Computed values

DFT (r2SCAN) run on CuCaGe2 (No. 63) finished: interband ε2 (3 eV) = 14, interband ε2 (5 eV) = 7.9
r2SCAN+rVV10 shifted to the HSE06 gap run on ordered Cs0.5K0.5BrF (No. 107) finished: refractive index at long wavelengths = 1.75, electronic permittivity = 3.05, refractive index at 589 nm = 1.80, birefringence at long wavelengths = 0.543, birefringence at 589 nm = 0.639, onset of direct absorption at 1 per μm = 4.44 eV
DFT (r2SCAN) run on AlCaTeO6 (No. 163) finished: elastic constant (C11) = 244 GPa, elastic constant (C12) = 114 GPa, elastic constant (C13) = 68.0 GPa, elastic constant (C33) = 115 GPa, elastic constant (C44) = 39.4 GPa, elastic constant (C15) = 5.7 GPa
hybrid DFT (HSE06) run on Ga3Pb3Ge2SbO14 (No. 150) finished: theoretical least direct gap = 4.07 eV, theoretical band gap with spin-orbit coupling = 3.63 eV, theoretical least direct gap with spin-orbit coupling = 3.83 eV
DFT (r2SCAN) run on Ti3Ta2Al3 (Immm) finished: resistivity times mean free path along worst axis = 26.2 ×10⁻¹⁶ Ω m²
r2SCAN+rVV10 run on PdSeS (No. 156) finished: plasma frequency = 3.58 eV, rms Fermi velocity = 5.08 ×10⁵ m/s, resistivity times mean free path = 20.4 ×10⁻¹⁶ Ω m², lowest plasma frequency = 3.42 eV, highest plasma frequency = 3.66 eV, resistivity times mean free path along best axis = 20.1 ×10⁻¹⁶ Ω m²
DFT (r2SCAN) run on SrCaCuP2O8 (No. 2) finished: electron density of states mass = 21 m_e, effective density of conduction states at 300 K = 2.4e+21 per cm³, distance to the next conduction band of its spin = 0.02 eV, hole mass = 43 m_e, hole density of states mass = 22 m_e, effective density of valence states at 300 K = 2.6e+21 per cm³
hybrid DFT (HSE06) run on Mn3K4F10 (No. 139) finished: theoretical least direct gap = 5.07 eV
DFT (r2SCAN) run on Cu3Pt2Lu (No. 160) finished: resistivity times mean free path along worst axis = 18.1 ×10⁻¹⁶ Ω m²
DFT (r2SCAN) run on TaFe2Ge (No. 225) finished: largest spin moment within a sphere = 1.60 μB
DFT (r2SCAN) run on MoZr2B2 (No. 127) finished: states at the Fermi level per eV per atom of its element (Zr 4d) = 0.43, states at the Fermi level per eV per atom of its element (Mo 4d) = 1.11, states at the Fermi level per eV per atom of its element (B 2p) = 0.23
r2SCAN+rVV10 run on AlCaC (No. 166) finished: absorption of a small sphere in water (400 to 700 nm) = 13 μm²/μm³, absorption of a small sphere in water (700 to 1350 nm) = 15 μm²/μm³
DFT (r2SCAN) run on Ga4ZnAu3Sr2 (No. 115) finished: nearest neighbours (Au–Ga) = 2.59 Å, nearest neighbours (Zn–Ga) = 2.61 Å, nearest neighbours (Sr–Ga) = 3.38 Å
r2SCAN+U run on KMnCmWO6 (P21) finished: quadrupole coupling size (Mn) = 5.54 MHz, highest NQR line (Mn) = 1.47 MHz, field gradient Vzz (W) = 5.12 ×10²¹ V/m², field gradient's asymmetry (W) = 0.68
DFT (r2SCAN) run on Sr2(CN2)F2 (P-3m1) finished: elastic constant (C11) = 98.7 GPa, elastic constant (C12) = 42.9 GPa, elastic constant (C13) = 50.2 GPa, elastic constant (C33) = 126 GPa, elastic constant (C44) = 4.2 GPa, elastic constant (C14) = -1.8 GPa
DFT (r2SCAN) run on Sc3PdGa3 (C2/m) finished: width of hyperbolic range = 0.00 eV, mean interband ε2 from 800 to 2500 nm = 40